Computed values

| Formula | System | Theory | Remark | Result |
|---|---|---|---|---|
| W(110) (clean surface) | reaction HfCp(NMe2)3 → C11H22HfN3* + H* (by C-H scission; HfCp(NMe2)3 = (cyclopentadienyl)tris(dimethylamido)hafnium) at a full inhibitor layer of bis(dimethylamino)dimethylsilane (bound by SiMe2(NMe2)2 → SiC4H12N* + C2H6N*; 1.3 per nm²), supercell area 1.48 nm², p_gas = 10 Pa | transition-state theory on rev-vdW-DF2//r2SCAN+rVV10 | not checked against measurements; the inhibitors move aside, over an unknown barrier; with estimated vibrations | Arrhenius activation energy Ea with the adsorbed state as initial state, T = 250 °C 1.34 eV; log10(k/s⁻¹) from the adsorbed state at 250 °C -4.7; log10 of the backward rate constant (s⁻¹) at 250 °C 4.5; log10 of the reaction probability per surface collision at 250 °C -19.0 |
| amorphous SiO2 surface bearing 4.1 OH groups per nm² | reaction O-H* + Al(iBu)3 → O-Al(iBu)2* + isobutane (Al(iBu)3 = triisobutylaluminium), supercell area 1.45 nm², p_gas = 10 Pa | transition-state theory on rev-vdW-DF2//r2SCAN+rVV10 | this method missed its lab check on sticking probabilities; one patch of a glass that a learned potential made; the adsorbed and transition states count from slightly different forms of the surface; the reference surface relaxed to a lower form; the slab has a lower form | Arrhenius activation energy Ea with the adsorbed state as initial state, T = 250 °C 0.27 eV; log10(k/s⁻¹) from the adsorbed state at 250 °C 9.1 |
| Ru(0001) (clean surface) | reaction [C2H5O]* + MoO2Cl2 → Cl* + [C2H5O]MoO2Cl at a full inhibitor layer of ethanol (bound by EtOH → C2H5O* + ½ H2; 5.7 per nm²), supercell area 1.57 nm², p_gas = 10 Pa | transition-state theory on rev-vdW-DF2//r2SCAN+rVV10 | not checked against measurements; a higher saddle may lie on the way; a lower path may exist; from a constrained structure, not a true saddle; the adsorbed precursor is ionized, so this holds only at about one per cell; the top may be a constrained point on the way into the layer; with estimated vibrations | Arrhenius activation energy Ea with the adsorbed state as initial state, T = 400 °C 0.68 eV; log10(k/s⁻¹) from the adsorbed state at 400 °C 7.1 |
| amorphous Al2O3 surface bearing 7.2 OH groups per nm² | reaction [C3H7O]* + Mo(CO)6 → [C3H7O]Mo(CO)5* + CO at a full inhibitor layer of isopropanol (bound by iPrOH + OH* → C3H7O* + H2O; 3.6 per nm²), less one molecule per cell,, supercell area 1.11 nm², p_gas = 10 Pa | transition-state theory on ωB97M-V//r2SCAN+rVV10 | not checked against measurements; one patch of a glass that a learned potential made; the slab has a lower form; with estimated vibrations | Arrhenius activation energy Ea with the adsorbed state as initial state, T = 250 °C 1.30 eV; log10(k/s⁻¹) from the adsorbed state at 250 °C -0.1; log10 of the backward rate constant (s⁻¹) at 250 °C 8.6; log10 of the reaction probability per surface collision at 250 °C -10.2 |
| amorphous HfO2 surface bearing 6.7 OH groups per nm² | reaction O-H* + ZrCl4 → O-ZrCl3* + HCl, supercell area 1.19 nm², p_gas = 10 Pa | transition-state theory on HSE06-D3(BJ)//r2SCAN+rVV10 | r2SCAN+rVV10 missed its lab check on sticking probabilities; includes a surface proton's move; one patch of a glass that a learned potential made; with estimated vibrations | Arrhenius activation energy Ea with the adsorbed state as initial state, T = 250 °C 0.94 eV; log10(k/s⁻¹) from the adsorbed state at 250 °C 3.8; log10 of the backward rate constant (s⁻¹) at 250 °C 11.2 |
| amorphous Si3N4 with surface densities of 4.3 NH2 and 4.3 NH per nm² | reaction N-H* + WCl5 → N-WCl4* + HCl at a full inhibitor layer of acetylacetone (enol) (bound by Hacac + NH2* → C5H7O2* + NH3; 3.4 per nm²), less one molecule per cell,, supercell area 1.16 nm², p_gas = 10 Pa | transition-state theory on optB88-vdW//r2SCAN+rVV10 | not checked against measurements; from a constrained structure, not a true saddle; its edge-sharing tetrahedra may be unusually reactive; one patch of a glass that a learned potential made; the slab has a lower form; the true top may be higher; with estimated vibrations | Arrhenius activation energy Ea with the adsorbed state as initial state, T = 400 °C 2.08 eV; log10(k/s⁻¹) from the adsorbed state at 400 °C -2.3; log10 of the reaction probability per surface collision at 400 °C -7.2 |
| TiN(100) (clean surface) | reaction Ru(EtCp)2 → C14H17Ru* + H* (by C-H scission, on the surface's metal atoms; Ru(EtCp)2 = bis(ethylcyclopentadienyl)ruthenium) at a full inhibitor layer of butanal (bound by butanal → C4H7O* + ½ H2; 5.6 per nm²), less one molecule per cell,, supercell area 1.78 nm², p_gas = 10 Pa | transition-state theory on rev-vdW-DF2//r2SCAN+rVV10 | not checked against measurements; a higher saddle may lie on the way; an unconfirmed saddle; with estimated vibrations | Arrhenius activation energy Ea with the adsorbed state as initial state, T = 250 °C 2.23 eV; log10(k/s⁻¹) from the adsorbed state at 250 °C -8.0; log10 of the reaction probability per surface collision at 250 °C -23.5 |